Calculated properties

| formula | space group | functional | computed G0W0+SOC direct band gap [eV] | computed energy difference between the lowest direct and fundamental quasiparticle gaps (G₀W₀ including spin–orbit coupling) [eV] |
|---|---|---|---|---|
| YWN₃ | No. 15 | G0W0 from r²SCAN (with r²SCAN's spin-orbit coupling added) | 3.61 | 0.15 |
| Li2Ti4O9 | P-3c1 | G0W0 from r²SCAN | 5.04 | 0.09 |
| cubic lead hafnate | No. 221 | G0W0 from r²SCAN (with r²SCAN's spin-orbit coupling added) | 3.32 | 0.00 |
| ZnAlAsSe | R3m | G0W0 from r²SCAN (with r²SCAN's spin-orbit coupling added) | 2.67 | 0.00 |
| GaGeTe | R-3m | G0W0 from r²SCAN (with r²SCAN's spin-orbit coupling added) | 1.04 | 0.00 |
| RhSbAs | No. 14 | G0W0 from r²SCAN (with r²SCAN's spin-orbit coupling added) | 0.82 | 0.08 |
| TlScS2 | P63/mmc | G0W0 from r²SCAN (with r²SCAN's spin-orbit coupling added) | 3.07 | 1.45 |
| strontium pyroniobate (Sr₂Nb₂O₇) | No. 12 | G0W0 from r²SCAN (with r²SCAN's spin-orbit coupling added) | 6.73 | 0.19 |
| SrY2O4 | Pnma | G0W0 from r²SCAN (with r²SCAN's spin-orbit coupling added) | 6.05 | 0.00 |
| RbMoSbO₆ | No. 46 | G0W0 from r²SCAN (with r²SCAN's spin-orbit coupling added) | 4.45 | 0.01 |
| CdZn2Te3 | Cc | G0W0 from r²SCAN (with r²SCAN's spin-orbit coupling added) | 1.90 | 0.00 |
| BiAuO₂ | No. 11 | G0W0 from r²SCAN (with r²SCAN's spin-orbit coupling added) | 2.47 | 0.71 |